compound	symmetry	method	remark	net magnetic moment [μB/atom]
Sc2O	#141	r2SCAN+rVV10	-	0.00
La4Se7S	P1	r2SCAN meta-GGA	-	0.00
Sc12MgCo5	#71	r2SCAN meta-GGA	the magnetic order is undecided	0.00
Ti4ZnIn3	#123	r2SCAN meta-GGA	-	0.00